{"formula": "Si–Si oxidation by ClO⁻(aq) in silicon modeled as the Si(SiH3)F2-SiH3 cluster", "case": "3 extra explicit H2O, [etchant] = 1 M, multistep oxidation, not the lowest path found", "xc": "PBE0-D3(BJ)/SMD//B3LYP-D4", "remark": "this method missed its lab check", "activation free energy at 25 °C (largest rise from the reactants or any earlier minimum) [kJ/mol]": 39.0}